Simulation summary

Li<sub>4</sub>Mo<sub>5</sub>O<sub>10</sub> (P-1) / r2SCAN+U / volume: 10.4 Å^3/atom
CrRu<sub>3</sub>Si<sub>3</sub>Te (R3), non-spin-polarized / DFT-r2SCAN / modulus of rigidity (G): 78 GPa / Young's modulus: 203 GPa
CsBaFe<sub>4</sub>As<sub>4</sub> (Cmmm) / DFT-r2SCAN / maximum local moment m<sub>max</sub>: 2.94 μB / saturation magnetic polarisation J<sub>s</sub>: 0.00 T / magnitude of the spin polarization at the Fermi level: 0.0 % / energy of the lowest non-ferromagnetic order relative to the ferromagnetic state: -265 meV per magnetic atom
YTh<sub>2</sub>HO<sub>5</sub> (P3m1) / DFT-PBE / volume: 14.1 Å^3/atom
Mn2OS (I-42d) / DFT-PBE / volumetric mass density: 4.15 g/cm³ / formation energy ΔE<sub>cp</sub> relative to the most competing phases: 11 meV/atom / cohesive energy E<sub>c</sub>: 4.50 eV/atom
VF<sub>2</sub> (P4<sub>2</sub>/mnm) / r2SCAN+U / volumetric mass density: 3.94 g/cm³ / formation energy ΔE<sub>cp</sub> relative to the most competing phases: -119 meV/atom [experimental value: density 3.96 g/cm³ (293 K)]
TeO<sub>3</sub> (R-3), non-spin-polarized / r2SCAN+U / volumetric mass density: 5.00 g/cm³ [experimental value: TeO3 (amorphous): density 5075 kg/m³, or 5.075 g/cm³]
Ba<sub>3</sub>Ir<sub>7</sub>Zn<sub>4</sub>In<sub>4</sub> (Cmmm) / DFT-r2SCAN / total magnetic moment per atom: 0.04 Bohr magnetons per atom